Calculated properties

[r2SCAN+rVV10] CsHgSbTe3 (Cmc21): average net Bader charge per Cs atom = 0.77 e, average net Bader charge per Hg atom = 0.08 e, average net Bader charge per Sb atom = 0.69 e, average net Bader charge per Te atom = -0.52 e
[r²SCAN] La2NiAl (R3m): 3p-projected electron count per Al site in the occupied bands = 2.1, occupied Al 3p band centre relative to EF = -1.92 eV
[r²SCAN] CaAg2SbS4 (I-4m2): interband contribution to ε2 at 3 eV = 10, interband contribution to ε2 at 5 eV = 6.7
[HSE06] Hg4TeSe3 (Pmn21): calculated electronic band gap = 0.0 eV
[r2SCAN+rVV10] C7H11Cl4N2Sb (C2/c): electron effective mass along the c axis = 2.9 m0, electron effective mass perpendicular to the bc plane = 20 m0, electron effective mass me* along the b direction = 27 m0
[r²SCAN] Cm2O2(CO3) (Cmcm): volume = 13 A^3/atom
[r²SCAN] ThB2C (R-3m): resistivity–mean free path product along the worst axis = 28.6 ×10⁻¹⁶ Ω m²
[r2SCAN+U shifted to the HSE06 gap] Rb3MnF7 (P4/mbm): direct absorption onset at α = 1 μm⁻¹ = 5.07 eV, calculated E_onset − Eg = 0.93 eV, direct absorption onset at α = 10 μm⁻¹ = 5.76 eV, optical absorption coefficient for vertical transitions at a wavelength of 589 nm = 0.00 per μm, ideal solar cell efficiency for a 0.5 μm thick absorber with direct absorption only = 0.0 %